Simulation summary

bare Ta(110), surface Ta atom (bonded to H and 10 Ta; 0.1 Å below the adsorbate-free surface's top heavy atom) beside reacted AlMe3 (split into C2H5Al (on Ta), H (on Ta) and CH3 (on Ta)), coverage 0.81 per nm²
functional: r2SCAN+rVV10
remark: other products may be lower
internuclear distance of the tantalum-hydrogen bond: 1.87 Å
minimum Ta–Ta bond length: 2.74 Å
upper end of the Ta–Ta bond-length range: 3.28 Å